1. theta-Al<sub>2</sub>O<sub>3</sub>, N<sub>O</sub> defect, charge 0, spin 1/2, on the O site with 3 Al at a mean 1.79 Å, about Cs symmetry, nucleus: Al with 3 O at 1.75 to 1.79 Å and 1 N at 1.82 Å, 1.82 Å from the atom with the most spin, mean of 2 alike: PBEsol on HSE06 geometries (remark: the isotropic part lacks core polarization) isotropic hyperfine parameter a for ²⁷Al -30.8 MHz, ²⁷Al dipolar hyperfine coupling b (A<sub>∥</sub> = a<sub>iso</sub> + 2b) -0.91 MHz